Computed values

SiC, Co migration by the interstitial mechanism, 3C, charge 0, unpaired electrons: 1 by DFT (r2SCAN) (remark: this method missed its lab check) => 3D migration barrier 2.58 eV
SnO (P4/nmm), Cl migration by the vacancy mechanism, tetragonal, on O's site, paired with a vacancy of O, charge +3 by DFT (r2SCAN) (remark: The lowest form's or the saddle's largest moves, in the smaller cell and then in HSE06, add up to over 0.8 Å, so HSE06's value is less sure) => migration energy barrier E$_{m}$ parallel to the (0 0 1) plane 0.93 eV, activation barrier for 3D migration (upper bound) 2.97 eV
bcc Ta (Im$\bar{3}$m), $\mathrm{V_{Ta}}$-mediated $\mathrm{Mo_{Ta}}$ diffusion by DFT (r2SCAN) => 3D migration barrier 1.40 eV, energy at the top of the highest solute-atom jump 1.40 eV, activation energy for diffusion 4.33 eV, monovacancy formation energy 3.05 eV, solute-vacancy binding energy (positive = attractive) 0.11 eV; vs observed: Ta (Im-3m): activation energy of diffusion 3.51 eV (for Mo, tracer)
ordered crystalline InGaZnO$_{4}$, B interstitial migration, triply positive by hybrid DFT (HSE06) (remark: this method missed its lab check) => E$_{m}$ along [0 1 0] 1.30 eV
Y3Al5O12 (Ia-3d), C migration by the vacancy mechanism, garnet, on O's site, paired with a vacancy of O, charge 0 by DFT (r2SCAN) => 3D migration barrier 2.87 eV
Hf$_{7}$ZrO$_{16}$ (I$\bar{4}$m2), migration of the O vacancy, ion charge: -2, path: the easiest by HSE06 on a learned potential's paths => diffusion barrier 0.30 eV
bixbyite Y$_{2}$O$_{3}$ (Ia$\bar{3}$), $\mathrm{V_{Y}}$-mediated $\mathrm{Ti_{Y}}$ diffusion, doubly negative by DFT (r2SCAN) => 3D migration barrier 2.75 eV
GaP, Cr interstitial migration, singly positive, unpaired electrons: 5 by RPA+ on HSE06's orbitals => 3D migration barrier 0.75 eV
θ-Al$_{2}$O$_{3}$, Cu interstitial migration, singly positive by DFT (r2SCAN) (remark: this method missed its lab check) => E$_{m}$ along [0 1 0] 0.07 eV
hexagonal BN, Mo interstitial migration, doubly positive, unpaired electrons: 2 by RPA+ on HSE06's orbitals (remark: this method missed its lab check) => energy barrier for diffusion within the (0 0 1) plane 1.59 eV
SrTiO3 (I4/mcm), Cl migration by the vacancy mechanism, tetragonal, on O's site, paired with a vacancy of O, charge +3 by DFT (r2SCAN) (remark: The guest and the vacancy have formal charges of one sign, so they may repel, and be kept together only by the definition) => 3D migration barrier 0.59 eV, energy at the top of the highest solute-atom jump 0.59 eV
rhombohedral LiTaO$_{3}$ (R3c), Ca interstitial migration, doubly positive by hybrid DFT (HSE06) (remark: In r2SCAN the search met a form with two or more host atoms on other elements' sites, 3.2 eV under the path's top) => 3D migration barrier 4.60 eV
β-Ga$_{2}$O$_{3}$, $\mathrm{V_{O}}$-mediated $\mathrm{Cl_{O}}$ diffusion, triply positive by RPA+ on r2SCAN's orbitals (remark: The guest and the vacancy have formal charges of one sign, so they may repel, and be kept together only by the definition; this method missed its lab check) => E$_{m}$ along [0 1 0] 1.93 eV
CsCl-type CsBr, migration of the Br vacancy, singly positive by DFT (r2SCAN) (remark: not checked against measurements) => single-hop diffusion barrier at the shortest hop distance of 4.33 Å 0.35 eV
rutile GeO$_{2}$, $\mathrm{V_{Ge}}$-mediated $\mathrm{Al_{Ge}}$ diffusion, net charge -5 by RPA+ on r2SCAN's orbitals (remark: The guest and the vacancy have formal charges of one sign, so they may repel, and be kept together only by the definition; this method missed its lab check) => E$_{m}$ along [1 $\bar{1}$ 0] 2.69 eV
zircon-type HfSiO$_{4}$ (I4$_{1}$/amd), Pd interstitial migration, doubly positive by hybrid DFT (HSE06) => E$_{m}$ along [0 0 1] 0.94 eV
diamond-cubic C (Fd$\bar{3}$m), Zn interstitial migration, doubly positive by hybrid DFT (HSE06) => 3D migration barrier 0.86 eV
MgO, C interstitial migration, net charge 0, unpaired electrons: 2 by RPA+ on HSE06's orbitals (remark: this method missed its lab check) => 3D migration barrier 2.96 eV
monoclinic ZrO$_{2}$ (P2$_{1}$/c), $\mathrm{V_{Zr}}$-mediated $\mathrm{Hf_{Zr}}$ diffusion, net charge -4 by hybrid DFT (HSE06) => E$_{m}$ along [0 0 1] 2.97 eV, energy at the top of the highest solute-atom jump 2.30 eV
polar orthorhombic HfO$_{2}$, Cr interstitial migration, triply positive, unpaired electrons: 3 by hybrid DFT (HSE06) (remark: this method missed its lab check) => E$_{m}$ along [0 0 1] 3.53 eV
GdVO4 (I41/amd), Gd migration by the vacancy mechanism, charge: 3, path: the easiest by r2SCAN on a learned potential's paths => diffusion barrier 2.45 eV
wurtzite BeO, migration of the O vacancy, doubly positive by RPA+ on r2SCAN's orbitals (remark: not checked against measurements) => migration energy for a single jump over the second-shortest distance (2.69 Å) 2.50 eV
Au, $\mathrm{V_{Au}}$-mediated $\mathrm{Zn_{Au}}$ diffusion by DFT (r2SCAN) => 3D migration barrier 0.38 eV, energy at the top of the highest solute-atom jump 0.23 eV, activation energy for diffusion 0.79 eV, monovacancy formation energy 0.46 eV, solute-vacancy binding energy (positive = attractive) 0.05 eV; vs observed: Au (phase not stated): activation energy of diffusion 158.1 kJ/mol (for Zn, 969 to 1287 K)
β-Si$_{3}$N$_{4}$ (P6$_{3}$/m), Fe interstitial migration, singly positive, unpaired electrons: 3 by DFT (r2SCAN) => E$_{m}$ along [0 0 1] 0.54 eV
ordered zinc blende SiGe (F$\bar{4}$3m), K interstitial migration, singly positive by DFT (r2SCAN) => 3D migration barrier 1.46 eV
Ge, Zr interstitial migration, doubly positive, unpaired electrons: 2 by RPA+ on HSE06's orbitals (remark: The program warned of gap_may_close) => 3D migration barrier 1.66 eV
Ba3AuSi2 (P21/c), Ba migration by the vacancy mechanism, path: the easiest by r2SCAN on a learned potential's paths => diffusion barrier 0.48 eV
rhombohedral YOF, migration of the F vacancy, singly positive by RPA+ on HSE06's orbitals (remark: not checked against measurements) => single-hop diffusion barrier at the shortest hop distance of 2.58 Å 0.13 eV
CaMg$_{2}$ (P6$_{3}$/mmc), migration of the Mg vacancy, path: the easiest by r2SCAN on a learned potential's paths => diffusion barrier 0.56 eV
orthorhombic Si$_{2}$N$_{2}$O (Cmc2$_{1}$), W interstitial migration, doubly positive, unpaired electrons: 2 by DFT (r2SCAN) (remark: If the spin changes on the way, to 4 unpaired electrons, the barrier in r2SCAN could be as low as 0.76 eV; If the spin changes on the way, to 4 unpaired electrons, the barrier in HSE06 could be as low as 0.77 eV) => E$_{m}$ along [0 0 1] 0.97 eV
TiO2, Ti migration by the vacancy mechanism, rutile, charge -4 by DFT (r2SCAN) (remark: not checked against measurements) => single-hop diffusion barrier at the shortest hop distance of 2.95 Å 1.69 eV
ScSb$_{3}$Te$_{6}$ (R$\bar{3}$m), migration of the Te vacancy, ion charge: -2, path: the easiest by HSE06 on a learned potential's paths => diffusion barrier 1.63 eV